amorphous GeSe2, reaction Ge-Se + HBr → Ge-Br + H-Se of one molecule with one Ge-Se bond, at one 2.39 Å bond picked for a low transition state, with the attacked Ge bonded to 4 Se, and the leaving Se to 2 Ge at an angle of 103° to the bond, at the transition state; r2SCAN+rVV10 (remark: a learned potential made the glass; the highest of 3 saddles; a higher saddle may lie on the way); Bader charge of the attacked Ge 0.97 e; Bader charge of the leaving Se -0.21 e; Bader charge of the molecule's Br -0.55 e; Bader charge of the transferred H 0.10 e
amorphous GeSe, reaction Ge-Se + HF → Ge-F + H-Se of one molecule with one Ge-Se bond, at one 2.4 Å bond picked as typical, with the attacked Ge bonded to 4 Se, and the leaving Se to 2 Ge at an angle of 98° to the bond, with the molecule beside it, before it reacts; r2SCAN+rVV10 (remark: a learned potential made the glass); Bader charge of the attacked Ge 0.94 e; Bader charge of the leaving Se -0.57 e; Bader charge of the molecule's F -0.80 e; Bader charge of the transferred H 0.70 e